Compound  System  Functional  Bond length from Te to the ligand's O [Å]  Shortest bond length from Te to hydroxide [Å]  Longest bond length from Te to hydroxide [Å]
aqueous-phase [Te(HO₂)(OH)₃]  seesaw, singlet, ligand bound by 1 O, protonated at O; ligand, in any protonation state: peroxide  B3LYP-D4/C-PCM with no outer waters  2.123  1.970  2.044